Q: What does r2SCAN+rVV10 give for w-Al0.67Sc0.33N:Ga with Ga at 8.33% of cation sites ((0001) film, equibiaxial strain -2%, one SQS realization, cell contents Al28Sc16Ga4N48) (remark: this method missed its lab check)?
A: The optical permittivity perpendicular to c is 5.04 and the optical permittivity along c is 5.25.

Q: What does LDA give for wurtzite GaN co-doped with Mg (33.3% of cation sites) and Ta (16.7% of cation sites) (0 GPa, Ga24Mg16Ta8N48 quasirandom supercell, single configuration) (remark: the same calculation in r2SCAN+rVV10 missed its lab check)?
A: The optical permittivity perpendicular to c is 5.99 and the optical permittivity along c is 6.37.

Q: What does r2SCAN+rVV10 give for wurtzite AlN co-doped with Zn (16.7% of cation sites) and Hf (16.7% of cation sites) ((0001) film, equibiaxial strain -1%, one SQS realization, cell contents Al32Zn8Hf8N48) (remark: this method missed its lab check)?
A: The optical permittivity perpendicular to c is 5.05 and the optical permittivity along c is 5.28.

Task: estimate the r²SCAN result for Ti,C-codoped wurtzite AlN with 2.08% of the cation sites occupied by Ti and 2.08% of the anion sites by C (0 GPa, Al47TiCN47 quasirandom supercell, single configuration) (remark: the same calculation in r2SCAN+rVV10 missed its lab check).
Answer: optical permittivity perpendicular to c 4.28 and optical permittivity along c 4.55

Q: What does GGA-PBEsol give for wurtzite Al0.75Sc0.25N with C and O substituting for 2.08% and 2.08% of the anions, respectively (0 GPa, Al36Sc12CN46O quasirandom supercell, single configuration) (remark: the same calculation in r2SCAN+rVV10 missed its lab check)?
A: The optical permittivity perpendicular to c is 5.22 and the optical permittivity along c is 5.61.

Task: estimate the GGA-PBEsol result for wurtzite AlN doped with B (16.7% of all cation sites), with the dopants filling adjacent c-planes in sequence (fully relaxed Al40B8N48 supercell) (remark: the same calculation in r2SCAN+rVV10 missed its lab check).
Answer: optical permittivity perpendicular to c 4.68 and optical permittivity along c 4.83

Task: estimate the r2SCAN+rVV10 result for w-Al0.75Sc0.25N:La with La at 16.7% of cation sites ((0001) film, equibiaxial strain 0%, one SQS realization, cell contents Al28Sc12La8N48) (remark: this method missed its lab check).
Answer: optical permittivity perpendicular to c 5.69 and optical permittivity along c 5.79

Q: What does GGA-PBEsol give for w-AlN with 6.25% Si and 2.08% compensating vacancies on the cation sublattice ((0001) film, equibiaxial strain -2%, one SQS realization, cell contents Al44Si3N48) (remark: the same calculation in r2SCAN+rVV10 missed its lab check)?
A: The optical permittivity perpendicular to c is 4.51 and the optical permittivity along c is 4.79.

Q: What does LDA give for wurtzite GaN co-doped with Ca (33.3% of cation sites) and Nb (16.7% of cation sites) (0 GPa, Ga24Ca16Nb8N48 quasirandom supercell, single configuration) (remark: the same calculation in r2SCAN+rVV10 missed its lab check)?
A: The optical permittivity perpendicular to c is 6.74 and the optical permittivity along c is 6.93.

Q: What does LDA give for w-GaN:Sc with Sc at 12.5% of cation sites (0 GPa, Ga42Sc6N48 quasirandom supercell, single configuration) (remark: the same calculation in r2SCAN+rVV10 missed its lab check)?
A: The optical permittivity perpendicular to c is 5.86 and the optical permittivity along c is 6.04.

Task: estimate the LDA result for wurtzite-type ZnO with magnesium on 50% of the cation sites, segregated to every second (0001) plane (fully relaxed Zn24Mg24O48 supercell) (remark: the same calculation in r2SCAN+rVV10 missed its lab check).
Answer: optical permittivity perpendicular to c 3.78 and optical permittivity along c 3.74

Q: What does r2SCAN+rVV10 give for wurtzite AlN co-doped with In (4.17% of cation sites) and Lu (4.17% of cation sites) (0 GPa, Al44In2Lu2N48 quasirandom supercell, single configuration) (remark: this method missed its lab check)?
A: The optical permittivity perpendicular to c is 4.40 and the optical permittivity along c is 4.59.

Q: What does GGA-PBEsol give for wurtzite AlN co-doped with Mg (16.7% of cation sites) and Zr (16.7% of cation sites) ((0001) film, equibiaxial strain +3%, one SQS realization, cell contents Al32Mg8Zr8N48) (remark: the same calculation in r2SCAN+rVV10 missed its lab check)?
A: The optical permittivity perpendicular to c is 5.47 and the optical permittivity along c is 5.82.

Task: estimate the GGA-PBEsol result for w-ZnO:Sr with Sr at 4.17% of cation sites (0 GPa, Zn46Sr2O48 quasirandom supercell, single configuration) (remark: the same calculation in r2SCAN+rVV10 missed its lab check).
Answer: optical permittivity perpendicular to c 5.10 and optical permittivity along c 5.15

Task: estimate the HSE06 result for Be,O-codoped wurtzite Al0.75Sc0.25N with 4.17% of the cation sites occupied by Be and 4.17% of the anion sites by O (0 GPa, Al34Sc12Be2N46O2 quasirandom supercell, single configuration) (remark: the same calculation in r2SCAN+rVV10 missed its lab check).
Answer: optical permittivity perpendicular to c 4.52 and optical permittivity along c 4.73

Task: estimate the GGA-PBEsol result for w-GaN:Sc with Sc at 25% of cation sites ((0001) film, equibiaxial strain +3%, one SQS realization, cell contents Ga36Sc12N48) (remark: the same calculation in r2SCAN+rVV10 missed its lab check).
Answer: optical permittivity perpendicular to c 6.37 and optical permittivity along c 6.52